Computed values

crystal; case; functional; bond length from Ce to the ligand's O on N [Å]; Ce–O bond length to the ligand's carbonyl group [Å]; shortest Ce–OH2 bond length [Å]; d_max(Ce–OH2) [Å]
[Ce(C2H4NO2)(H2O)6]2+ cation in aqueous media; "dodecahedral, doublet, ligand bound by 1 O on N and 1 carbonyl O, protonated at amide N; ligand, in any protonation state: acetohydroxamate"; B3LYP-D4/C-PCM with no outer waters; 2.395; 2.461; 2.583; 2.628